At the HSE06+rVV10 on r2SCAN+rVV10 geometries level, one Al atom on free-standing monolayer 1H-MoS2 with one S vacancy in the top face, under 4% biaxial tensile strain (remark: the same calculation in r2SCAN+rVV10 missed its lab check) shows an E_b at the lowest-energy site, relative to the free atom (positive = bound) of 4.04 eV, a transition-state energy for penetration relative to the free atom of -1.81 eV, a most favourable site energy, adatom on the perfect sheet taken as zero of -1.66 eV and an E_TS for penetration vs. adatom on the pristine sheet of 0.56 eV. According to RPBE on r2SCAN+rVV10 geometries, one Sb atom on free-standing graphene with a six-atom hole (one ring) (remark: the same calculation in r2SCAN+rVV10 missed its lab check) has an E_b at the lowest-energy site, relative to the free atom (positive = bound) of 5.34 eV and a most favourable site energy, adatom on the perfect sheet taken as zero of -5.43 eV. According to HSE06+rVV10 on r2SCAN+rVV10 geometries, one Co atom on a perfect, vacancy-free 1T-PtS2 ML sheet (freestanding) (remark: the same calculation in r2SCAN+rVV10 missed its lab check) has an E_b at the lowest-energy site, relative to the free atom (positive = bound) of 2.48 eV and a transition-state energy for penetration relative to the free atom of 0.11 eV. At the RPBE on r2SCAN+rVV10 geometries level, one indium atom on an unsupported 1T-PtS2 monolayer with two sulfur vacancies, one on each side, at the closest possible distance (remark: the same calculation in r2SCAN+rVV10 missed its lab check; the empty opening is metastable) shows an E_b at the lowest-energy site, relative to the free atom (positive = bound) of 2.27 eV, a transition-state energy for penetration relative to the free atom of -0.37 eV, a most favourable site energy, adatom on the perfect sheet taken as zero of -1.31 eV and an E_TS for penetration vs. adatom on the pristine sheet of 0.60 eV. At the HSE06+rVV10 on r2SCAN+rVV10 geometries level, one Mg atom on a freestanding ML h-BN membrane with a tetra-vacancy (N site and its three nearest-neighbour sites empty) (remark: the same calculation in r2SCAN+rVV10 missed its lab check) shows an E_b at the lowest-energy site, relative to the free atom (positive = bound) of 6.03 eV and a most favourable site energy, adatom on the perfect sheet taken as zero of -5.87 eV. According to HSE06+rVV10 on r2SCAN+rVV10 geometries, single Ag atom on suspended graphene with a hexavacancy (one C6 ring missing) whose 6 rim atoms are each saturated with one F (remark: the same calculation in r2SCAN+rVV10 missed its lab check) has an E_b at the lowest-energy site, relative to the free atom (positive = bound) of 0.16 eV, a transition-state energy for penetration relative to the free atom of 2.28 eV, a most favourable site energy, adatom on the perfect sheet taken as zero of 0.01 eV and an E_TS for penetration vs. adatom on the pristine sheet of 2.46 eV. At the HSE06+rVV10 on r2SCAN+rVV10 geometries level, one Ag atom on free-standing monolayer h-BN with a four-atom hole (one N and its three neighbours) (remark: the same calculation in r2SCAN+rVV10 missed its lab check) shows an E_b at the lowest-energy site, relative to the free atom (positive = bound) of 3.87 eV, a transition-state energy for penetration relative to the free atom of -3.82 eV, a most favourable site energy, adatom on the perfect sheet taken as zero of -3.69 eV and an E_TS for penetration vs. adatom on the pristine sheet of -3.64 eV. According to r2SCAN+rVV10, one V atom on free-standing monolayer h-BN with a four-atom hole (one B and its three neighbours) (remark: this method missed its lab check) has an E_b at the lowest-energy site, relative to the free atom (positive = bound) of 2.69 eV, a most favourable site energy per V atom relative to bulk V of 2.22 eV and a most favourable site energy, adatom on the perfect sheet taken as zero of -2.02 eV. According to rev-vdW-DF2 on r2SCAN+rVV10 geometries, Ag/1T-PtS2 monolayer with one upper-face S monovacancy (one Ag atom, no substrate) (remark: the same calculation in r2SCAN+rVV10 missed its lab check) has an E_b at the lowest-energy site, relative to the free atom (positive = bound) of 2.32 eV, a transition-state energy for penetration relative to the free atom of 0.46 eV, a most favourable site energy, adatom on the perfect sheet taken as zero of -1.20 eV and an E_TS for penetration vs. adatom on the pristine sheet of 1.59 eV. According to rev-vdW-DF2 on r2SCAN+rVV10 geometries, one Cu atom on a perfect, vacancy-free 1T-PtSe2 ML sheet (freestanding) (remark: the same calculation in r2SCAN+rVV10 missed its lab check) has an E_b at the lowest-energy site, relative to the free atom (positive = bound) of 1.76 eV and a transition-state energy for penetration relative to the free atom of -0.47 eV. At the RPBE on r2SCAN+rVV10 geometries level, one Zr atom on free-standing monolayer 1T-HfS2 with two S vacancies, one in each face and as close as they can be (remark: the same calculation in r2SCAN+rVV10 missed its lab check; includes a lasting relaxation of the sheet; a site away from the opening is lower) shows an E_b at the lowest-energy site, relative to the free atom (positive = bound) of 5.13 eV and a most favourable site energy, adatom on the perfect sheet taken as zero of -0.51 eV. According to r2SCAN+rVV10, one Na atom on free-standing graphene with a six-atom hole (one ring) (remark: this method missed its lab check) has an E_b at the lowest-energy site, relative to the free atom (positive = bound) of 3.13 eV, a most favourable site energy per Na atom relative to bulk Na of -2.00 eV and a most favourable site energy, adatom on the perfect sheet taken as zero of -2.21 eV.